We ran GGA-PBE on tetragonal O<sub>6</sub>RuSr<sub>2</sub>Ti (P4/mmm) (+4.5% shear strain between [100] and [001]) and found that its density of states within about 0.2 eV of the Fermi level is 0.353 states/eV per atom, its spin polarisation near the Fermi level is 21.98 %, its largest spin moment on one atom is 0.483 μB, its energy relative to the unstrained cell is 6.573 meV/atom and its shear stress is 3.819 GPa.
When hexagonal CaGeIn (P-62m) (on the lattice of CaCdGe) is calculated with LAK (remark: doubtful), the density of states within about 0.2 eV of the Fermi level is 0.282 states/eV per atom.
We ran GGA-PBE on orthorhombic Ni<sub>3</sub>Ru (Pmmn) (+3.38% shear strain between [001] and [100]) and found that its density of states within about 0.2 eV of the Fermi level is 1.784 states/eV per atom.
We ran DFT-LDA on awaruite (FeNi<sub>3</sub>) (+1% uniaxial strain along [001]) (remark: doubtful) and found that its density of states within about 0.2 eV of the Fermi level is 0.828 states/eV per atom.
We ran GGA-PBEsol on Co3Ni3Cd2N2 (P4mm) and found that its density of states within about 0.2 eV of the Fermi level is 0.653 states/eV per atom, its spin polarisation near the Fermi level is -26.06 %, its largest spin moment on one atom is 1.011 μB and its energy relative to the Pmmm order is -10.02 meV/atom.
We ran r²SCAN on cubic Nb<sub>3</sub>Sb (Pm-3n) (+1.6% uniaxial strain along [001]) (remark: doubtful) and found that its density of states within about 0.2 eV of the Fermi level is 0.432 states/eV per atom.
When Ru5Rh (P-6m2) is calculated with GGA-PBE, the density of states within about 0.2 eV of the Fermi level is 0.885 states/eV per atom.
We ran AM05 on trigonal Mn<sub>2</sub>Sb<sub>2</sub>Sc (P-3m1) and found that its density of states within about 0.2 eV of the Fermi level is 0.804 states/eV per atom and its largest spin moment on one atom is 3.361 μB.